r2SCAN+rVV10 gives a film of cubic TiCoSb(110) on cubic BeS(110) an interfacial work of separation of 0.967 J/m^2, a shortest interatomic distance across the interface of 2.30 Å and an interface dipole potential step ΔV of -0.605 eV.